{"compound": "RbYIn2I6", "space_group": "#146", "method": "PET-MAD-S 1.6 (machine-learned potential)", "volume [Å³ per atom]": 47.9}
{"compound": "RuPt14Pd", "space_group": "#123", "system": "neutral platinum vacancy defect (site 1 of 5), simulation box of 32 atoms", "method": "PBEsol", "density of states within about 0.4 eV of the Fermi level [states/eV per atom]": 1.407}
{"compound": "TlSe-type TlInTe2", "system": "(101) slab, film 8.1 angstroms in thickness", "method": "LDA", "electron affinity [eV]": 4.20}
{"compound": "BaZnOS", "space_group": "#29", "system": "(100) slab, film 15.6 angstroms in thickness", "measured": "bulk BaZnOS (orthorhombic): band gap 3.9 eV", "method": "HSEsol", "remark": "doubtful: differences from other cells or methods may come from unequal k-meshes, smearings or other settings", "theoretical band gap [eV]": 3.05}